Computed values

Task: estimate the PBE0-D3(BJ)//ωB97X-D3(BJ) result for the gas-phase dissociation CF3O → CF3 + O (parent molecule: trifluoromethoxy radical) (remark: not checked against measurements).
Answer: bond dissociation energy at 0 K 4.17 eV

Task: estimate the r2SCAN-D4//ωB97X-D3(BJ) result for the gas-phase dissociation Rh(MeCp)(C2H4)2 → Rh(C2H4)2 + MeCp (remark: not checked against measurements).
Answer: bond dissociation energy at 0 K 3.40 eV

Task: estimate the PBE0-D3(BJ)//ωB97X-D3(BJ) result for the gas-phase dissociation MoOCl4 → MoCl4 + O (remark: not checked against measurements).
Answer: bond dissociation energy at 0 K 4.45 eV

Q: What does B2GP-PLYP-D3(BJ)//ωB97X-D3(BJ) give for the dissociation of PtOBr2 into PtOBr and Br in the gas phase (remark: not checked against measurements; includes a large, rough spin-orbit shift; a ground state's spin is unsure)?
A: The bond dissociation energy at 0 K is 1.88 eV.

Task: estimate the CCSD(T)//ωB97X-D3(BJ) result for the gas-phase dissociation Hdmpd → dmpd + H (parent molecule: 2,4-dimethyl-1,3-pentadiene, dmpd: 2,4-dimethylpentadienyl radical) (remark: not checked against measurements).
Answer: bond dissociation energy at 0 K 3.59 eV

Q: What does PBE0-D3(BJ)//ωB97X-D3(BJ) give for the gas-phase dissociation RuI(CO) → RuI + CO (remark: not checked against measurements; a ground state's spin is unsure)?
A: The bond dissociation energy at 0 K is 2.05 eV.

Task: estimate the ωB97M-V//ωB97X-D3(BJ) result for the gas-phase dissociation CuCl(C2Me2) → CuCl + MeC≡CMe (C2Me2: 2-butyne) (remark: not checked against measurements).
Answer: bond dissociation energy at 0 K 1.69 eV

Task: estimate the PBE0-D3(BJ)//ωB97X-D3(BJ) result for the gas-phase dissociation HfCl3 → HfCl2 + Cl (remark: not checked against measurements).
Answer: bond dissociation energy at 0 K 5.24 eV

Q: What does r2SCAN-D4//ωB97X-D3(BJ) give for the gas-phase dissociation HfCl3(OSiH3) → HfCl3 + SiH3O (remark: not checked against measurements)?
A: The bond dissociation energy at 0 K is 5.92 eV.

Q: What does r2SCAN-D4//ωB97X-D3(BJ) give for the dissociation of AsI3 into AsI2 and I in the gas phase (remark: not checked against measurements)?
A: The bond dissociation energy at 0 K is 1.85 eV.

Task: estimate the B2GP-PLYP-D3(BJ)//ωB97X-D3(BJ) result for the reaction AuCl(CO)(g) → AuCl(g) + CO(g) (remark: not checked against measurements).
Answer: bond dissociation energy at 0 K 2.43 eV

Q: What does ωB97M-V//ωB97X-D3(BJ) give for the gas-phase dissociation ZnCl(OMe) → Zn(OMe) + Cl (remark: not checked against measurements)?
A: The bond dissociation energy at 0 K is 4.48 eV.

Task: estimate the r2SCAN-D4//ωB97X-D3(BJ) result for the gas-phase dissociation SnH2(OMe2) → SnH(OMe2) + H (remark: not checked against measurements).
Answer: bond dissociation energy at 0 K 2.68 eV

Task: estimate the r2SCAN-D4//ωB97X-D3(BJ) result for the dissociation of GeBrI3 into GeBrI2 and I in the gas phase (remark: not checked against measurements).
Answer: bond dissociation energy at 0 K 2.21 eV

Task: estimate the ωB97M-V//ωB97X-D3(BJ) result for the dissociation of SbO2(OH) into SbO(OH) and O in the gas phase (remark: not checked against measurements).
Answer: bond dissociation energy at 0 K 2.06 eV

Q: What does ωB97M-V//ωB97X-D3(BJ) give for the dissociation of SeO2Cl into SeO2 and Cl in the gas phase (remark: not checked against measurements)?
A: The bond dissociation energy at 0 K is 0.61 eV.

Q: What does B2GP-PLYP-D3(BJ)//ωB97X-D3(BJ) give for the dissociation of MoF5(SH) into MoF4(SH) and F in the gas phase (remark: not checked against measurements)?
A: The bond dissociation energy at 0 K is 3.14 eV.

Task: estimate the B2GP-PLYP-D3(BJ)//ωB97X-D3(BJ) result for the gas-phase dissociation Ni(CO) → Ni + CO (remark: not checked against measurements; the double hybrid and the other functionals disagree).
Answer: bond dissociation energy at 0 K 2.81 eV

Q: What does CCSD(T)//ωB97X-D3(BJ) give for the gas-phase dissociation SnMeEt → SnEt + CH3 (remark: not checked against measurements)?
A: The bond dissociation energy at 0 K is 2.38 eV.

Task: estimate the ωB97M-V//ωB97X-D3(BJ) result for the gas-phase dissociation GaO(OH) → Ga(OH) + O (remark: not checked against measurements).
Answer: bond dissociation energy at 0 K 3.03 eV

Q: What does r2SCAN-D4//ωB97X-D3(BJ) give for the dissociation of V(CF3)Cl3 into V(CF3)Cl2 and Cl in the gas phase (remark: not checked against measurements)?
A: The bond dissociation energy at 0 K is 3.69 eV.

Q: What does r2SCAN-D4//ωB97X-D3(BJ) give for the gas-phase dissociation SiCl2(py) → SiCl(py) + Cl (py: pyridine) (remark: not checked against measurements)?
A: The bond dissociation energy at 0 K is 3.90 eV.

Task: estimate the r2SCAN-D4//ωB97X-D3(BJ) result for the gas-phase dissociation Hf(NMe2)2(OH) → Hf(NMe2)2 + OH (remark: not checked against measurements).
Answer: bond dissociation energy at 0 K 5.72 eV

Q: What does ωB97M-V//ωB97X-D3(BJ) give for the dissociation of SiCl3(NCO) into SiCl2(NCO) and Cl in the gas phase (remark: not checked against measurements)?
A: The bond dissociation energy at 0 K is 4.83 eV.